{"formula": "Sr2Pd6As3", "sg": "P-62m", "xc": "r2SCAN", "remark": "metallic, and in good metals electrons carry most of the heat", "electronic thermal conductivity by Wiedemann Franz at 300 K [W/(m K)]": 27, "bulk over shear modulus": 2.58, "longitudinal sound speed [km/s]": 4.33, "transverse sound speed [km/s]": 2.19, "mean sound speed [km/s]": 2.45, "Debye temperature [K]": 272, "minimum lattice thermal conductivity [W/(m K)]": 0.67}
{"formula": "Fr2SiAs2", "sg": "Ibam", "xc": "r2SCAN+rVV10", "field gradient Vzz (Fr) [×10²¹ V/m²]": -14.5, "field gradient's asymmetry (Fr)": 0.80, "field gradient Vzz (Si) [×10²¹ V/m²]": -0.35, "field gradient's asymmetry (Si)": 0.83, "field gradient Vzz (As) [×10²¹ V/m²]": -16.4, "field gradient's asymmetry (As)": 0.97}